At the G0W0@ωB97X-D3(BJ)//ωB97X-D3(BJ) level, gaseous Mo(NtBu)2H2 (name: bis(tert-butylimido)dihydridomolybdenum) (remark: not checked against measurements) shows a binding energy of occupied level 1 (counted from the highest, with levels of like energy grouped) of 9.2 eV, a binding energy of occupied level 2 (counted from the highest, with levels of like energy grouped) of 9.2 eV, a binding energy of occupied level 3 (counted from the highest, with levels of like energy grouped) of 10.3 eV, a binding energy of occupied level 4 (counted from the highest, with levels of like energy grouped) of 10.5 eV, a binding energy of occupied level 5 (counted from the highest, with levels of like energy grouped) of 10.9 eV and a binding energy of occupied level 6 (counted from the highest, with levels of like energy grouped) of 11.4 eV. At the r2SCAN on HSE06 geometries level, the Ge<sub>Zr</sub>–Ge<sub>Zr</sub> center in baddeleyite (zirconium oxide) (charge +1, spin 1/2, about Ci symmetry, nucleus: O with 1 Ge at 1.85 Å and 2 Zr at 2.26 to 2.73 Å, with the most spin, mean of 2 alike) (remark: in a test radical the isotropic part was over 25% off the all-electron value) shows an isotropic ¹⁷O hyperfine coupling a of -110 MHz and an axial ¹⁷O hyperfine coupling b (A∥ = a + 2b) of -76.1 MHz. According to PW6B95-D3(BJ)//ωB97X-D3(BJ), the gas-phase abstraction Ti(CH3CH(CH3)O)4 + CH3 → Ti(CH3CH(CH2)O)(CH3CH(CH3)O)3 + CH4 (remark: the same calculation in ωB97M-V missed its lab check on transition metals' reaction enthalpies) has a reaction enthalpy at 298 K of -11.0 kJ/mol. According to optB88-vdW//rev-vdW-DF2, AlH<sub>3</sub>I* → AlH<sub>3</sub>* + I* on θ-CuAl<sub>2</sub>(101) (Al/Cu-terminated) (remark: the same calculation in rev-vdW-DF2 missed its lab check) has an activation barrier from the adsorbed reactant of 0.14 eV. According to DFT-r2SCAN, the Zr<sub>Al</sub>–La<sub>Al</sub> center in alpha-aluminium oxide (space group R-3c) (charge state +1) (remark: such values missed their lab check) has an initial-state O 1s binding-energy shift from the perfect crystal (mean over 3 atoms 1.6 Å from the defect's centre) of 0.33 eV, an initial-state O 1s binding-energy shift from the perfect crystal (mean over 3 atoms 2.8 Å from the defect's centre) of -0.03 eV, an initial-state O 1s binding-energy shift from the perfect crystal (mean over 3 atoms 3.1 Å from the defect's centre) of 0.67 eV, an initial-state O 1s binding-energy shift from the perfect crystal (mean over 3 atoms 4.2 Å from the defect's centre) of 0.63 eV and an initial-state O 1s binding-energy shift from the perfect crystal (mean over 2 atoms 5.7 Å from the defect's centre) of 0.48 eV. At the r2SCAN+rVV10//rev-vdW-DF2 level, HCOOH* → COOH* + H* on Ru(10-15) precovered with 1.2 dmbd nm⁻² (1.69 nm² cell, dmbd: 2,3-dimethylbutadiene) (remark: the same calculation in rev-vdW-DF2 missed its lab check on clean surfaces' barriers; an adsorbed state may be short-lived) shows an activation barrier from the adsorbed reactant of 0.57 eV. At the r2SCAN on HSE06 geometries level, Ti on Hf's site next to a vacancy of O in HfSiO4 (space group I41/amd) (charge +1, spin 1/2, about Cs symmetry, nucleus: O with 1 Si at 1.65 Å, 1 Hf at 2.19 Å and 1 Ti at 2.19 Å, 2.19 Å from the atom with the most spin) (remark: in a test radical the isotropic part was over 25% off the all-electron value) shows an isotropic ¹⁷O hyperfine coupling a of 1.83 MHz and an axial ¹⁷O hyperfine coupling b (A∥ = a + 2b) of -1.38 MHz. According to rev-vdW-DF2, Hf(NH<sub>3</sub>)Cl<sub>3</sub>* dissociation to Hf(NH<sub>3</sub>)Cl<sub>2</sub>* + Cl* on the HfN(100) surface exposing both Hf and N (remark: this method puts whole depositions too far uphill) has a reaction energy (each species adsorbed separately) of 0.07 eV. According to r2SCAN+rVV10, Zn single atom on a free-standing 1H-MoTe<sub>2</sub> monolayer with a single O-for-Te substitution in the top Te layer (adsorption site on approach from below) (remark: this method missed its lab check) has a height above the sheet's mid-plane of -4.58 Å. At the LAK on r2SCAN geometries level, a Ga atom (bonded to 5 O; 3.19 Å from the defect) at an O vacancy holding one H (charge -1; as H on metal; the missing O was bonded to 1 In, 1 Ga and 1 Zn; nearest metals Zn at 2.2 Å, Ga at 2.2 Å, In at 2.5 Å, Ga at 2.8 Å and Zn at 3.1 Å) in a-InGaZnO (In:Ga:Zn = 1:4:1) (remark: such values missed their lab check; a learned potential made the glass; it may ionize in a larger cell; metals trap two of the electrons, and in HSE06 such forms are almost never as stable as charge +1) shows a quadrupole coupling C_Q of ⁷¹Ga of 23.4 MHz. At the DFT-PBEsol level, Sb at the Σ9 (114)[1-10] symmetric tilt grain boundary in bcc Mo (one solute atom per 0.84 nm²) (remark: only its sign in r2SCAN was checked against measurements) shows a Rice-Wang change in the work of separation per solute atom (negative if embrittling) (solute at its most stable site on either fracture surface) of -2.32 eV. At the DFT-HSE06 level, V<sub>O</sub> in tetragonal rutile stannic oxide (total spin moment of 0 μB in the +2 charge state and 1 μB in the +1 charge state) (remark: such values missed their lab check) shows a relaxation energy (charge +2, from the geometry of charge +1) of 0.91 eV, a Huang Rhys factor (charge +2, from the geometry of charge +1) of 30, an effective phonon energy (charge +2, along the +2/+1 configuration coordinate) of 24 meV, an effective phonon energy (charge +1, along the +2/+1 configuration coordinate) of 21 meV and an emission width at 0 K (hole capture at charge +1) of 0.47 eV.